Simulation summary

GGA-PBEsol gives tetragonal YLu3Zn2In2 (I4mm) an E_form of -0.41 eV atom⁻¹.
r²SCAN gives RbKCd2P2 (P-3m1) an E_form of -0.46 eV atom⁻¹.
GGA-PBEsol gives tetragonal Ta2Pd (P4/nmm) an E_form of -0.27 eV atom⁻¹.
GGA-PBEsol predicts that trigonal CaZn5Te6 (P3m1) has an E_form of -0.52 eV atom⁻¹.